Calculated properties

formula & theory & remark & activation barrier from the adsorbed reactant [eV] \\
\hline
CHCHCCHCH* → CHCHC* + C2H2* over the Si-terminated (011) facet of PtSi (b < a < c) & rev-vdW-DF2 & this method missed its lab check & 2.73 \\